Computed values

gas-phase dissociative ionization e⁻ + AlMe(SMe) → AlMe⁺ + SMe + 2 e⁻ by B2GP-PLYP-D3(BJ)//ωB97X-D3(BJ) (remark: not checked against measurements) → thermochemical onset at 0 K 10.02 eV
gas-phase dissociative ionization e⁻ + Hthd → (CH3)3CCCHC(O)C(CH3)3 + OH⁺ + 2 e⁻, parent molecule: 2,2,6,6-tetramethyl-3,5-heptanedione (enol) by B2GP-PLYP-D3(BJ)//ωB97X-D3(BJ) (remark: this method's mean absolute error is over its lab check's limit) → thermochemical onset at 0 K 18.04 eV
gas-phase dissociative ionization e⁻ + Bi(OMe) → Bi⁺ + OCH3 + 2 e⁻ by PBE0-D3(BJ)//ωB97X-D3(BJ) (remark: not checked against measurements; an atom's spin-orbit lowering may be too small) → thermochemical onset at 0 K 9.45 eV
gas-phase ion-pair formation e⁻ + IrCp(chd) → IrCp⁻ + chd⁺ + e⁻, chd: 1,3-cyclohexadiene by PBE0-D3(BJ)//ωB97X-D3(BJ) (remark: not checked against measurements) → thermochemical onset at 0 K 11.60 eV